HSE06 (partly with r²SCAN force constants) + T-matrix and Boltzmann transport run on zinc-blende TeZn, Al_Zn center, charge +1, no free-carrier scattering, 1e20 defects/cm³ (remark: the same calculation in r2SCAN missed its lab check on dopants that give free carriers; the defect's scattering is probably a little low) finished: lattice thermal conductivity κ_L at 200 K = 24.8 W/mK, lattice thermal conductivity κ_L at 400 K = 11.6 W/mK, lattice thermal conductivity κ_L at 600 K = 7.08 W/mK
r²SCAN + T-matrix and Boltzmann transport run on zinc-blende AsIn [F4̄3m, no. 216], Au_In center, neutral, 2 unpaired electrons, 1e20 defects/cm³ (remark: this method missed its lab check; leaves out scattering by the defect's spin or reorientation; the host's gap nearly or wholly closes in this functional; sensitive to a small gap between the defect's levels) finished: lattice thermal conductivity κ_L at 200 K = 12.3 W/mK, lattice thermal conductivity κ_L at 400 K = 7.32 W/mK, lattice thermal conductivity κ_L at 600 K = 5.26 W/mK
r²SCAN + T-matrix and Boltzmann transport run on alpha-Al₂O₃, Hf_Al center, charge -1, no free-carrier scattering, 1e20 defects/cm³, averaged over directions (remark: this method missed its lab check on dopants that give free carriers; the defect's scattering is probably a little low; may not be converged in the phonon mesh) finished: lattice thermal conductivity κ_L at 200 K = 34.1 W/mK, lattice thermal conductivity κ_L at 400 K = 18.4 W/mK, lattice thermal conductivity κ_L at 600 K = 13.2 W/mK
HSE06 (partly with r²SCAN force constants) + T-matrix and Boltzmann transport run on C [Fd3̄m, no. 227], Sr_C center, charge +1, 3 unpaired electrons, no free-carrier scattering, 1e20 defects/cm³ (remark: the same calculation in r2SCAN missed its lab check on dopants that give free carriers; leaves out scattering by the defect's spin or reorientation; from a small supercell, whose images affect the defect strongly) finished: lattice thermal conductivity κ_L at 200 K = 591 W/mK, lattice thermal conductivity κ_L at 400 K = 417 W/mK, lattice thermal conductivity κ_L at 600 K = 386 W/mK
PBEsol (partly with r²SCAN force constants) + T-matrix and Boltzmann transport run on diamond cubic Si [Fd3̄m, no. 227], Br_Si center, charge +2, 1 unpaired electron, no free-carrier scattering, 1e20 defects/cm³ (remark: the same calculation in r2SCAN missed its lab check on dopants that give free carriers; leaves out scattering by the defect's spin or reorientation; from a small supercell, whose images affect the defect strongly) finished: lattice thermal conductivity κ_L at 200 K = 74.0 W/mK, lattice thermal conductivity κ_L at 400 K = 42.3 W/mK, lattice thermal conductivity κ_L at 600 K = 30.4 W/mK
PBEsol (partly with r²SCAN force constants) + T-matrix and Boltzmann transport run on monoclinic HfO₂, B_Hf center, charge +3, B relaxed off the site, like an interstitial beside a vacancy, no free-carrier scattering, 1e20 defects/cm³, averaged over directions (remark: the same calculation in r2SCAN missed its lab check on dopants that give free carriers; the defect's scattering is probably a little low; the host's anharmonic force constants fit less well than usual) finished: lattice thermal conductivity κ_L at 200 K = 12.8 W/mK, lattice thermal conductivity κ_L at 400 K = 7.34 W/mK, lattice thermal conductivity κ_L at 600 K = 5.34 W/mK
HSE06 (partly with r²SCAN force constants) + T-matrix and Boltzmann transport run on zinc-blende CSi, Mn_Si center, neutral, 3 unpaired electrons, 1e20 defects/cm³ (remark: the same calculation in r2SCAN missed its lab check; leaves out scattering by the defect's spin or reorientation; rough, as its electronic state depends on the k-points; rough, as a distortion around the defect is nearly unstable) finished: lattice thermal conductivity κ_L at 200 K = 82.2 W/mK, lattice thermal conductivity κ_L at 400 K = 79.3 W/mK, lattice thermal conductivity κ_L at 600 K = 66.3 W/mK
r²SCAN + T-matrix and Boltzmann transport run on zinc-blende AlP [F-43m], interstitial B, charge +1, no free-carrier scattering, 1e20 defects/cm³ (remark: this method missed its lab check on dopants that give free carriers; the defect's scattering is probably a little low) finished: lattice thermal conductivity κ_L at 200 K = 66.0 W/mK, lattice thermal conductivity κ_L at 400 K = 37.7 W/mK, lattice thermal conductivity κ_L at 600 K = 27.0 W/mK